Within r2SCAN with HSE06 band edges, a W monovacancy in CaWO4 in I41/a is found to have a number of unpaired electrons (q = +2) of 0.00, a number of unpaired electrons (q = +1) of 1, a number of unpaired electrons (q = 0) of 0.00, a number of unpaired electrons (q = -1) of 1, a number of unpaired electrons (q = -2) of 2 and a number of unpaired electrons (q = -3) of 1.
N on the S site in Dy2OS2 in Pnma (Wyckoff 4c, x = 0.4, y = 0.25, z = 0.01) was studied in HSE (remark: further charges may be stable; 4f levels left out), where its (0/-) level relative to the valence band maximum equals 0.75 eV and its (0/-) level's depth below the conduction band minimum equals 2.38 eV.
Ca vacancy in CaSnO3 in Pnma was studied in r2SCAN with HSE06 band edges (remark: further charges may be stable), where its (-/2-) level relative to the valence band maximum equals 1.74 eV and its (-/2-) level's depth below the conduction band minimum equals 2.45 eV.
Gd2IrO6 (010) in P212121 (terminated by Gd over O) was studied in r²SCAN, where its displacement of surface gadolinium atoms away from the middle of the slab equals -0.38 angstrom.
A S monovacancy in bismuthinite (Bi2S3) in Pnma (Wyckoff 4c, x = 0.21, y = 0.25, z = 0.31) was studied in r2SCAN+rVV10 with HSE06 band edges (remark: further charges may be stable), where its ZPL energy for hole capture by the 0 charge state equals 1.26 eV, its relaxation energy for hole capture in charge state 0 equals 0.73 eV, its average phonon energy for hole capture in charge state 0 equals 10 meV, its lower-bound Huang-Rhys factor for capture of a hole by the defect with charge 0 equals 70.5, its classical activation energy for non-radiative capture of a hole by the defect with charge 0 equals 0.10 eV and its luminescence peak if a centre of charge 0 captures a hole radiatively equals 0.53 eV.
A random alloy of Gd0.375Ca0.625TiO3 in Pnma was studied in r2SCAN+U, where its mean atomic volume equals 11.4 Å³ per atom.
Within r²SCAN, BaGaGe (0001) in P63/mmc (terminated by half a plane of Ba over Ge) is found to have a work function Φ of 1.98 eV.
K2RuOsP2 in P-4m2 was studied in r2SCAN+rVV10, where its heat of formation equals -0.52 eV per atom.
Within HSE, C on the O site adjacent to In on the Hf site in monoclinic HfO2 in P21/c (remark: the host may rearrange around C_O–In_Hf(+5); the host may rearrange around C_O(+6); C_O(+6) may not be converged; the host may rearrange around In_Hf(+1)) is found to have a binding energy of the complex (Fermi level at the host's own trapped hole's level, positive means attraction) of 1.25 eV.
Interstitial Cu in CuAlBr4 in P-42c (assuming phase equilibrium with the bulk decomposition products) was studied in r2SCAN+rVV10 with HSE06 band edges, where its formation energy with the Fermi level at midgap equals 1.76 eV.
Within PBE0, O on the N site adjacent to interstitial N in AlN is found to have a binding energy of the complex ((O_N-N_i) (q = 0) from O_N (q = +1) + N_i (q = -1), positive means attraction) of 1.26 eV.
α-Sr2Cu(BO3)2 (10-1) (terminated by O (out of BO) over Sr, B (out of BO) and O) was studied in r²SCAN, where its theoretical band gap at the surface equals 0.62 eV.